DFT results

When an O atom (bonded to 1 In and 2 Zn; 2.84 Å from the defect) at an O vacancy holding one H (charge +1; as H on metal; the missing O was bonded to 1 Ga and 2 Zn; nearest metals Ga at 1.8 Å, Zn at 2.1 Å, Zn at 2.8 Å, In at 3.1 Å and Ga at 3.7 Å) in a-InGaZnO4 (low density, 4.75 g/cc) is calculated with LAK on r2SCAN geometries (remark: such values missed their lab check; a learned potential made the glass), the C_Q(¹⁷O) is 4.95 MHz.